r2SCAN predicts that BaIrRhB2 (space group I-4m2) has an E_form of -0.60 eV per atom.
r2SCAN predicts that cubic Ba6ZrO8 (space group Fm-3m, cubic) has an average volume per atom of 20.8 Å³/atom.